Simulation summary

KGaGe (P63/mmc) by G₀W₀@r2SCAN (with r2SCAN's spin-orbit coupling added) -> computed direct bandgap Eg,dir (G0W0 with SOC) 0.91 eV, computed offset of the smallest direct gap above the band gap in G0W0 with SOC 0.28 eV
RbLuSe2 (R-3m) by G₀W₀@r2SCAN (with r2SCAN's spin-orbit coupling added) -> computed direct bandgap Eg,dir (G0W0 with SOC) 4.17 eV, computed offset of the smallest direct gap above the band gap in G0W0 with SOC 0.75 eV